DFT results

At the r2SCAN + T-matrix and Boltzmann transport level, calcium at the carbon position in 4H-SiC (P6_3mc) (4H, Ca substituting for C(h) in an off-center geometry, charge +3, 1 unpaired electron, [Ca_C] = 1e20 cm⁻³, free-carrier scattering not included) (remark: this method missed its lab check on dopants that give free carriers; leaves out scattering by the defect's spin or reorientation; rough, as its electronic state depends on the k-points) shows an average phonon-defect relaxation rate 1/τ at 2 THz, mass mismatch only of 0.075 ns⁻¹, an average phonon-defect relaxation rate 1/τ at 3 THz, mass mismatch only of 0.42 ns⁻¹, an average phonon-defect relaxation rate 1/τ at 4 THz, mass mismatch only of 1.5 ns⁻¹, an average phonon-defect relaxation rate 1/τ at 6 THz, mass mismatch only of 13 ns⁻¹, an average phonon-defect relaxation rate 1/τ at 8 THz, mass mismatch only of 70 ns⁻¹ and an average phonon-defect relaxation rate 1/τ at 12 THz, mass mismatch only of 29 ns⁻¹.

At the PBEsol (partly with r2SCAN force constants) + T-matrix and Boltzmann transport level, barium at the zinc position in wurtzite ZnO (P6_3mc) (neutral, defect concentration 1 × 10²⁰ cm⁻³) (remark: the same calculation in r2SCAN missed its lab check) shows an average phonon-defect relaxation rate 1/τ at 1.5 THz, mass mismatch only of 2.1 ns⁻¹, an average phonon-defect relaxation rate 1/τ at 2 THz, mass mismatch only of 14 ns⁻¹, an average phonon-defect relaxation rate 1/τ at 3 THz, mass mismatch only of 24 ns⁻¹ and an average phonon-defect relaxation rate 1/τ at 4 THz, mass mismatch only of 18 ns⁻¹.

According to r2SCAN + T-matrix and Boltzmann transport, Pt on Zn's site in ZnInGaO4 (R3m) (ordered model, charge +2, 2 unpaired electrons, no free-carrier scattering, 1e20 defects/cm³) (remark: this method missed its lab check on dopants that give free carriers; leaves out scattering by the defect's spin or reorientation; the real, disordered material conducts heat much less well) has an average phonon-defect relaxation rate 1/τ at 1.5 THz, mass mismatch only of 5.0 ns⁻¹.

At the r2SCAN + T-matrix and Boltzmann transport level, chromium at the indium position in bixbyite In2O3 (1×10²⁰ uncharged defects per cm³ on C2 indium positions, spin state with 2S = 3) (remark: this method missed its lab check; leaves out scattering by the defect's spin or reorientation) shows an average phonon-defect relaxation rate 1/τ at 0.5 THz, mass mismatch only of 0.0046 ns⁻¹, an average phonon-defect relaxation rate 1/τ at 1 THz, mass mismatch only of 0.070 ns⁻¹, an average phonon-defect relaxation rate 1/τ at 1.5 THz, mass mismatch only of 0.35 ns⁻¹, an average phonon-defect relaxation rate 1/τ at 2 THz, mass mismatch only of 1.1 ns⁻¹, an average phonon-defect relaxation rate 1/τ at 3 THz, mass mismatch only of 5.9 ns⁻¹ and an average phonon-defect relaxation rate 1/τ at 4 THz, mass mismatch only of 23 ns⁻¹.

At the HSE06 (partly with r2SCAN force constants) + T-matrix and Boltzmann transport level, V on Al's site in α-Al2O3 (R-3c) (charge +2, no free-carrier scattering, 1e20 defects/cm³) (remark: the same calculation in r2SCAN missed its lab check on dopants that give free carriers) shows an average phonon-defect relaxation rate 1/τ at 2 THz, mass mismatch only of 0.063 ns⁻¹, an average phonon-defect relaxation rate 1/τ at 3 THz, mass mismatch only of 0.38 ns⁻¹, an average phonon-defect relaxation rate 1/τ at 4 THz, mass mismatch only of 1.6 ns⁻¹, an average phonon-defect relaxation rate 1/τ at 6 THz, mass mismatch only of 25 ns⁻¹, an average phonon-defect relaxation rate 1/τ at 8 THz, mass mismatch only of 59 ns⁻¹ and an average phonon-defect relaxation rate 1/τ at 12 THz, mass mismatch only of 29 ns⁻¹.

At the PBEsol (partly with r2SCAN force constants) + T-matrix and Boltzmann transport level, chromium at the gallium position in β-Ga2O3 (C2/m) (octahedral Ga site, charge state +1, 2 unpaired electrons, no free-carrier scattering, 1×10²⁰ cm⁻³) (remark: the same calculation in r2SCAN missed its lab check on dopants that give free carriers; leaves out scattering by the defect's spin or reorientation; the change in the bonds probably reaches beyond the atoms calculated; sensitive to a small gap between the defect's levels) shows an average phonon-defect relaxation rate 1/τ at 1.5 THz, mass mismatch only of 0.031 ns⁻¹, an average phonon-defect relaxation rate 1/τ at 2 THz, mass mismatch only of 0.12 ns⁻¹, an average phonon-defect relaxation rate 1/τ at 3 THz, mass mismatch only of 0.51 ns⁻¹, an average phonon-defect relaxation rate 1/τ at 4 THz, mass mismatch only of 4.1 ns⁻¹ and an average phonon-defect relaxation rate 1/τ at 6 THz, mass mismatch only of 6.1 ns⁻¹.

According to r2SCAN + T-matrix and Boltzmann transport, arsenic at the hafnium position in monoclinic HfO2 (P2_1/c) (defects of charge +1 at 1 × 10²⁰ cm⁻³, no scattering by free electrons or holes) (remark: this method missed its lab check on dopants that give free carriers; the host's anharmonic force constants fit less well than usual) has an average phonon-defect relaxation rate 1/τ at 1.5 THz, mass mismatch only of 0.37 ns⁻¹, an average phonon-defect relaxation rate 1/τ at 2 THz, mass mismatch only of 1.2 ns⁻¹, an average phonon-defect relaxation rate 1/τ at 3 THz, mass mismatch only of 7.9 ns⁻¹, an average phonon-defect relaxation rate 1/τ at 4 THz, mass mismatch only of 30 ns⁻¹, an average phonon-defect relaxation rate 1/τ at 6 THz, mass mismatch only of 44 ns⁻¹ and an average phonon-defect relaxation rate 1/τ at 8 THz, mass mismatch only of 46 ns⁻¹.

At the r2SCAN + T-matrix and Boltzmann transport level, zirconium at the indium position in w-InN (defects of charge +1 at 1 × 10²⁰ cm⁻³, no scattering by free electrons or holes) (remark: this method missed its lab check on dopants that give free carriers) shows an average phonon-defect relaxation rate 1/τ at 0.5 THz, mass mismatch only of 0.00085 ns⁻¹, an average phonon-defect relaxation rate 1/τ at 1 THz, mass mismatch only of 0.014 ns⁻¹, an average phonon-defect relaxation rate 1/τ at 1.5 THz, mass mismatch only of 0.074 ns⁻¹, an average phonon-defect relaxation rate 1/τ at 2 THz, mass mismatch only of 0.27 ns⁻¹, an average phonon-defect relaxation rate 1/τ at 3 THz, mass mismatch only of 3.2 ns⁻¹ and an average phonon-defect relaxation rate 1/τ at 4 THz, mass mismatch only of 5.9 ns⁻¹.

At the r2SCAN + T-matrix and Boltzmann transport level, cobalt at the gallium position in wurtzite GaN (P6_3mc) (defects of charge +2 at 1 × 10²⁰ cm⁻³, no scattering by free electrons or holes) (remark: this method missed its lab check on dopants that give free carriers; the change in the bonds probably reaches beyond the atoms calculated) shows an average phonon-defect relaxation rate 1/τ at 1 THz, mass mismatch only of 0.0011 ns⁻¹, an average phonon-defect relaxation rate 1/τ at 1.5 THz, mass mismatch only of 0.0056 ns⁻¹, an average phonon-defect relaxation rate 1/τ at 2 THz, mass mismatch only of 0.019 ns⁻¹, an average phonon-defect relaxation rate 1/τ at 3 THz, mass mismatch only of 0.11 ns⁻¹, an average phonon-defect relaxation rate 1/τ at 4 THz, mass mismatch only of 0.56 ns⁻¹ and an average phonon-defect relaxation rate 1/τ at 6 THz, mass mismatch only of 3.8 ns⁻¹.

At the r2SCAN + T-matrix and Boltzmann transport level, ruthenium at the gallium position in zinc-blende GaP (F-43m) (defects of charge +1 at 1 × 10²⁰ cm⁻³, no scattering by free electrons or holes) (remark: this method missed its lab check on dopants that give free carriers) shows an average phonon-defect relaxation rate 1/τ at 0.5 THz, mass mismatch only of 0.0019 ns⁻¹, an average phonon-defect relaxation rate 1/τ at 1 THz, mass mismatch only of 0.036 ns⁻¹, an average phonon-defect relaxation rate 1/τ at 1.5 THz, mass mismatch only of 0.26 ns⁻¹, an average phonon-defect relaxation rate 1/τ at 2 THz, mass mismatch only of 1.6 ns⁻¹ and an average phonon-defect relaxation rate 1/τ at 3 THz, mass mismatch only of 18 ns⁻¹.